Calculated properties

transition-state theory on ωB97M-V//r2SCAN+rVV10 predicts that the reaction OH* + EtSH → SEt* + H2O (surface group's replacement) on SiO$_2$(101) surface (α-cristobalite) bearing 4.9 OH/nm² as single silanols (1.63 nm² supercell) (remark: not checked against measurements) has a log10 of the rate of crossing the barrier in s⁻¹ (from the gas at 1 Torr, per free site, 100 °C) of -15.0, a log10 of the rate of crossing the barrier in s⁻¹ (from the gas at 1 Torr, per free site, 200 °C) of -11.8, a log10 of the rate of crossing the barrier in s⁻¹ (from the gas at 1 Torr, per free site, 300 °C) of -9.6, a log10 of the rate of crossing the barrier in s⁻¹ (from the gas at 1 Torr, per free site, 400 °C) of -8.1, a log10 of the rate constant of crossing the barrier in s⁻¹ (from the adsorbed state, 100 °C) of -10.5 and a log10 of the rate constant of crossing the barrier in s⁻¹ (from the adsorbed state, 200 °C) of -5.7.
transition-state theory on rev-vdW-DF2//r2SCAN+rVV10 gives the reaction SiH4(g) + Cl* → H* + SiH3Cl(g) (exchange with a surface group; the two bonds swap partners) at a surface Si atom on chlorine-covered silicon (001) 2×1 surface (2.36 nm² supercell) (remark: not checked against measurements) a log10 of the rate of crossing the barrier in s⁻¹ (from the gas at 1 Torr, per free site, 400 °C) of -7.8, a log10 of the rate of crossing the barrier in s⁻¹ (from the gas at 1 Torr, per free site, 600 °C) of -5.2, a log10 of the rate of crossing the barrier in s⁻¹ (from the gas at 1 Torr, per free site, 800 °C) of -3.6 and a log10 of the rate of crossing the barrier in s⁻¹ (from the gas at 1 Torr, per free site, 1000 °C) of -2.5.
transition-state theory on ωB97M-V//r2SCAN+rVV10 predicts that the reaction SnCl4(g) + H* → SnCl3* + HCl(g) (exchange with a surface group; the two bonds swap partners) at a surface Ge atom next to Ge on hydrogen-covered silicon (001) 2×1 surface (2.36 nm² supercell) (remark: not checked against measurements; other bonds change too) has a log10 of the rate of crossing the barrier in s⁻¹ (from the gas at 1 Torr, per free site, 400 °C) of -4.6, a log10 of the rate of crossing the barrier in s⁻¹ (from the gas at 1 Torr, per free site, 600 °C) of -3.0, a log10 of the rate of crossing the barrier in s⁻¹ (from the gas at 1 Torr, per free site, 800 °C) of -1.9, a log10 of the rate of crossing the barrier in s⁻¹ (from the gas at 1 Torr, per free site, 1000 °C) of -1.2, a log10 of the rate constant of crossing the barrier in s⁻¹ (from the adsorbed state, 400 °C) of 3.5 and a log10 of the rate constant of crossing the barrier in s⁻¹ (from the adsorbed state, 600 °C) of 5.7.
transition-state theory on RPBE//r2SCAN+rVV10 predicts that the reaction Al(CH3)3(g) + H* → Al(CH3)2* + CH4(g) (exchange with a surface group; the two bonds swap partners) at a surface C atom at a step's edge on 4H-SiC(0001) with bilayer steps and an adsorbed H layer (2.62 nm² supercell) (remark: not checked against measurements) has a log10 of the rate of crossing the barrier in s⁻¹ (from the gas at 1 Torr, per free site, 1100 °C) of -7.2, a log10 of the rate of crossing the barrier in s⁻¹ (from the gas at 1 Torr, per free site, 1350 °C) of -5.9 and a log10 of the rate of crossing the barrier in s⁻¹ (from the gas at 1 Torr, per free site, 1600 °C) of -4.9.